Computed values

PET-OMat-S (machine-learned potential) run on Mg3Cu2Cd2P4 [#164] finished: bulk modulus B0 = 72 GPa
r²SCAN run on W2CoPt [#47], on the lattice of W2IrPt finished: bulk modulus B0 = 216 GPa
MACE-MPA-0 (machine-learned potential) run on MnFe4Co2Pd [#139] finished: bulk modulus B0 = 165 GPa
MACE-MPA-0 (machine-learned potential) run on InB4NP4 [R3m] finished: bulk modulus B0 = 71 GPa